First-principles data

Y₄GePSe₂ (P2/m, no. 10); DFT (r2SCAN); Y–P nearest-neighbor distance 2.82 Å; Y–Ge nearest-neighbor distance 2.83 Å; Y–Se nearest-neighbor distance 2.96 Å
C₆H₈N₂O₃ (P1̄, no. 2); r2SCAN+rVV10; mean atoms-in-molecules (AIM) basin volume for C 7.7 Å³; mean atoms-in-molecules (AIM) basin volume for H 5.4 Å³; mean atoms-in-molecules (AIM) basin volume for O 15.5 Å³; mean atoms-in-molecules (AIM) basin volume for N 15.8 Å³
NASICON-type PbZr₄(PO₄)₆; DFT (r2SCAN); mean atoms-in-molecules (AIM) basin volume for Pb 24.1 Å³; mean atoms-in-molecules (AIM) basin volume for Zr 10.1 Å³; mean atoms-in-molecules (AIM) basin volume for P 2.8 Å³; mean atoms-in-molecules (AIM) basin volume for O 16.9 Å³
Y₂InGe₂ (Cmmm, no. 65); DFT (r2SCAN); Vzz(Y) 4.07 ×10²¹ V/m²; electric field gradient asymmetry η at the yttrium nucleus 0.60; Vzz(In) 6.13 ×10²¹ V/m²; electric field gradient asymmetry η at the indium nucleus 0.45; magnitude of CQ(In) 114 MHz; highest-frequency In NQR line 18.8 MHz
Ca6AuSb2 (P-62m); r2SCAN+rVV10; imaginary part of the dielectric constant due to interband transitions at 0.5 eV 11; imaginary part of the dielectric constant due to interband transitions at 0.75 eV 15; imaginary part of the dielectric constant due to interband transitions at 1 eV 16; imaginary part of the dielectric constant due to interband transitions at 1.25 eV 25; imaginary part of the dielectric constant due to interband transitions at 1.5 eV 20; imaginary part of the dielectric constant due to interband transitions at 2 eV 8.8
NH₄GaF₄ (I4/mcm, no. 140); r2SCAN+rVV10; mass per unit volume 3.16 g/cm^3
Ag₅AlCl₈ (I4̄m2, no. 119); r2SCAN+rVV10; Al–Cl nearest-neighbor distance 2.16 Å; Ag–Cl nearest-neighbor distance 2.46 Å
Sr2PdIn3 (P63/mmc); DFT (r2SCAN); abs. cross section per particle volume (small sphere in water, 400–700 nm) 20 μm²/μm³; abs. cross section per particle volume (small sphere in water, 700–1350 nm) 6.4 μm²/μm³